DFT results

crystal; system; method; remark; result
otherwise H-covered Si(001)-2×1; "reaction SiHCl(g) → SiHCl* (addition to dangling bonds; the Si atom bridges the two sites) at the two atoms of one dimer (bare Si and bare Si), 2.36 nm² cell"; r2SCAN+rVV10; "this method missed its lab check on barriers; no saddle was found; the barrier from the intact adsorbed state is unknown"; ΔE‡ (from the start of the path) 0.00 eV
α-cristobalite SiO2(101) with 4.9 single silanols per nm²; "reaction Hf-O-H* + GaMe3 → Hf-O-GaMe2* + CH4 (next cycle's ligand exchange; following O-H* + HfCl4 → O-HfCl3* + HCl and then O-HfCl3* + H2O → O-HfCl2(OH)* + HCl and then O-HfCl2(OH)* + H2O → O-HfCl(OH)2* + HCl and then O-HfCl(OH)2* + H2O → O-Hf(OH)3* + HCl; the grafted Hf is bonded to one O and one OH of the surface), 1.63 nm² cell"; ωB97M-V//r2SCAN+rVV10; r2SCAN+rVV10 missed its lab check on barriers; "activation barrier relative to the adsorbed state 0.95 eV; apparent barrier referenced to separated reactants 0.08 eV; energy barrier of the reverse surface reaction, from adsorbed products 1.57 eV; effective energy barrier including the desorption step (largest climb from any state to any later state) 0.95 eV"